Calculations on Ni8B3C in P422 (+1.2% biaxial strain in the (110) plane) with SevenNet-l3i5 (machine-learned potential) yield an elastic strain energy of 2.896 meV atom⁻¹ and a half-trace of the in-plane stress tensor (compression negative) of 4.351 GPa. With r²SCAN, we obtain for Mg₂PbHg₄Se₇ (magnesium lead mercury selenide) in R3m (at 4 gigapascals) a V/N of 27.8 A^3/atom. With r²SCAN, we obtain for Cd3MnTe4 in R3m (spins alternating (0001) planes) a magnetic moment of 0.00 μB per atom. With r²SCAN, we obtain for intermetallic Ca₄Ni₄Al in C2/m (remark: doubtful) an electronic density of states near the Fermi level (within about 0.2 eV) of 0.490 states/eV per atom. With r²SCAN, we obtain for RbK₂Yb₃S₆ (rubidium potassium ytterbium sulfide) in C2/m (remark: doubtful) a mean distance to the closest neighbouring atom of 2.848 Å, an a-axis lattice constant of 6.958 Å and a b-axis length of 12.05 Å. Calculations on intermetallic SrRu₂Ga₂ in I4/mmm with DFT-LDA yield a V/N of 18.1 A^3/atom. With rVV10, we obtain for C₂₀H₁₆Br₂ in P1̄ ((001) plane strained biaxially by +0.8%) a calculated bandgap of 2.86 eV. Calculations on Ti₃VS₃Se₅ in P3m1 (+1.5% [11̄00] uniaxial strain) with rev-vdW-DF2 yield a mean strain normal to the load axis of -0.388 %. Measurements on unstrained SrO (Fm-3m) find a band gap of 5.8 eV. With HSE, we obtain for rock-salt strontia ((110) plane strained biaxially by +3%) a calculated bandgap of 4.66 eV. Calculations on a two-dimensional (2D) nanosheet of ordered GeSe₀.₅Te₀.₅ (in-plane εxx = εyy = -1.5%) with HSE yield a CBM depth below vacuum of 3.26 eV. With r²SCAN, we obtain for intermetallic Hf₃Ti₃Ni₄Zn₂ in I4mm (I4mm ordering, 78% unlike pairs) a ρ of 9.498 g/cm^3, a mean distance to the closest neighbouring atom of 2.663 Å, an a-axis lattice constant of 4.376 Å and a c of 19.08 Å. Calculations on BaCr₂O₅ (barium chromium oxide) in Pmmn (+4.5% [001] uniaxial strain) with r²SCAN yield a V/N of 14.4 A^3/atom. With r²SCAN+rVV10, we obtain for CrMnF₆ (chromium manganese fluoride) in R3̄ (fixed CrNiF₆ cell) a magnetic moment of 0.12 μB per atom. With LAK, we obtain for InSiO₃ in P3̄1m a calculated lowest direct bandgap of 2.799 eV. With r²SCAN+D3(BJ), we obtain for C4H4Br2 in P-1 a formation energy from the elements of -0.02 eV/atom. Calculations on Gd₃S₂F₄ in I4/mmm (+3% [001] uniaxial strain, lateral dimensions fixed) with PET-OMat-S (machine-learned potential) yield an elastic strain energy of 6.030 meV atom⁻¹ and a uniaxial stress σ (positive in tension) of 3.679 GPa. Calculations on HgMgSeTe in R3m with vdW-DF-cx yield a V/N of 31.6 A^3/atom. Calculations on HfTi₂Fe₃Ir₃Ga₃ in Imm2 with PET-OMat-S (machine-learned potential) yield a GH of 96.57 GPa, a Young's modulus (Voigt–Reuss–Hill average) of 249.4 GPa, a VRH Poisson's ratio of 0.291, a polycrystalline P-wave velocity of 5.191 km s⁻¹, an aggregate shear-wave velocity VS of 2.817 km s⁻¹ and a Debye temperature ΘD from the average sound velocity of 388.6 K. With GGA-PBEsol, we obtain for Sr2CuSb2O8 in C2/m (remark: doubtful: two programs disagree under PBEsol) a calculated bandgap of 0.00 eV. Experimentally, La2O3 (P-3m1) has a band gap of 6.0 eV (indirect, approximate). With HSE, we obtain for lanthanum(III) oxide (La₂O₃) in Pnma a calculated bandgap of 3.90 eV. With r²SCAN, we obtain for Ni9InSn2 in P4/mmm (remark: doubtful: it includes the strain energy of another functional's geometry) a formation energy from the elements of -0.11 eV/atom. Calculations on MoWTiHf2N5 in Imm2 with MACE-MPA-0 (machine-learned potential) (remark: without LO-TO splitting) yield a highest Γ-point phonon frequency of 534 cm-1. Calculations on C₄H₁₂As₁₀S₈ in P1̄ (at 2 gigapascals) with r²SCAN+D3(BJ) yield a calculated bandgap of 1.17 eV. Calculations on BaAl₂ZrO₆ (barium aluminum zirconium oxide) in P4/mmm (at 20 gigapascals) with rigid-ion Morse (force field) yield a V/N of 9.7 A^3/atom. Calculations on intermetallic MgCo₂Pd₉ in I4/mmm with PET-OMat-S (machine-learned potential) yield a bulk modulus B0 of 145 GPa. With r²SCAN, we obtain for Zr₂MnIr₂NiAl₂ in P4̄m2 an electronic density of states near the Fermi level (within about 0.2 eV) of 0.459 states/eV per atom. Calculations on ScAg₅As (scandium silver arsenide) in P4/mmm ((001) plane strained biaxially by +1%) with GGA-PBEsol yield a calculated bandgap of 0.00 eV. With GGA-PBEsol, we obtain for CdNbF6 in Fm-3m a V/N of 18.4 A^3/atom. With HSE, we obtain for scandium sesquiselenide (Sc₂Se₃) in Fddd ((001) plane strained biaxially by +1%) a V/N of 24.6 A^3/atom. With r²SCAN+D3(BJ)-ATM, we obtain for VGeO4 in I-4 a maximum atom-resolved spin moment of 0.797 μ_B. Calculations on PtZrVTe6 in Cm with PET-OMat-S (machine-learned potential) (remark: doubtful: it includes the strain energy of another functional's geometry) yield a formation energy from the elements of -0.50 eV/atom. With PET-OMat-S (machine-learned potential), we obtain for Ti₁₀Si₆C in P3̄1m (remark: without LO-TO splitting) a highest Γ-point phonon frequency of 550 cm-1.